Calculated properties

We ran r2SCAN on an O atom (neighbours Zn at 1.94 Å (which has 4 O), Zn at 1.95 Å (4 O), In at 2.03 Å (5 O); 2.83 Å from the defect) at an O vacancy holding one H (charge -1; as H on metal; the missing O was bonded to 1 In, 1 Ga and 1 Zn; nearest metals Zn at 1.6 Å, Ga at 2.0 Å, In at 2.5 Å, Ga at 3.2 Å and Zn at 3.7 Å) in a-InGaZnO4 at a low density of 4.75 g/cm³ (remark: not checked against measurements; a learned potential made the glass; metals trap two of the electrons, and in HSE06 such forms are almost never as stable as charge +1; without the cell's charged background, about 0.2 eV higher per unit of positive charge; with the core hole its sign may differ) and found that its initial-state ΔBE(O 1s) vs. the O mean in the defect-free film is -0.76 eV and its O 1s BE shift (initial state only, same atom, defective minus pristine) is -1.09 eV.